Calculations on a complex of tantalum on the hafnium site and calcium on the hafnium site in m-hafnium(IV) oxide (defect charge of -1) with DFT-r2SCAN yield a Hf Bader charge (mean of 2 atoms, 4.4 Å from defect centre) of 2.65 e and a QTAIM charge of a single Hf atom 4.5 Å away from the defect centre of 2.65 e.